{"compound": "hydroxylated wurtzite ZnO(0001), with 5.6 bridging OH per nm²", "system": "surface Zn atom (bonded to 3 O, and to O of the adsorbate; 1.3 Å below the adsorbate-free surface's top heavy atom) beside intact adsorbed H2O, coverage 0.92 per nm²", "method": "r²SCAN ΔSCF on r²SCAN+rVV10 geometries", "remark": "the slab has an unscreened polarization field; the slab's own field lowers the top's lines by roughly 0.2 eV against the substrate's; a bond of the surface opens", "Zn 2p3/2 binding energy shift relative to the substrate peak [eV]": 0.37, "Zn 2p3/2 XPS shift due to initial-state effects, measured from the substrate's own peak [eV]": 0.11}
{"compound": "bare Co(0001)", "system": "Zn atom (in C2H5Zn; bonded to C, and to 3 Co of the surface) of the adsorbed product of the step ZnEt2 → ZnEt* + Et*, coverage 1.19 per nm²", "method": "PBEsol ΔSCF on r²SCAN+rVV10 geometries", "remark": "not checked against measurements; the product may have lower forms", "work-function-corrected Zn 2p3/2 core-level shift relative to Zn bonded to 2 C in gaseous ZnEt2 (adsorbate-free surface Φ added) [eV]": -2.17}
{"compound": "cubic (zinc-blende) ZnS(110) with a 1:1 H₂S:top-layer Zn ratio, one third of the H₂S split to SH + H", "system": "surface Zn atom (bonded to 3 S, and to Cl of the adsorbate; 2.0 Å below the adsorbate-free surface's top heavy atom) beside reacted HCl (split into Cl (on Zn) and H (on S)), surface coverage 0.82 nm⁻²", "method": "PBEsol ΔSCF on r²SCAN+rVV10 geometries", "remark": "its lab check passed, but had no case like this; the surface is metastable, as it has a lower form; other products may be lower", "Zn 2p3/2 binding energy shift relative to the substrate peak [eV]": -0.18}
{"compound": "a-SiO₂ (4.1 OH/nm²)", "system": "Zn atom (bonded to 3 O of the surface) of the adsorbed product of the step O-H* + O-ZnMe* → (O)2Zn* + CH4 (earlier: ZnMe2 binds at O-H and loses Me as CH4), surface coverage 0.69 nm⁻²", "method": "PBEsol ΔSCF on r²SCAN+rVV10 geometries", "remark": "not checked against measurements; one small patch, and a learned potential made the glass; the surface is metastable, as it has a lower form; the product may have lower forms", "core-level Zn 2p3/2 binding-energy shift (relative to Zn bonded to 2 C in gaseous ZnMe2) [eV]": 0.12}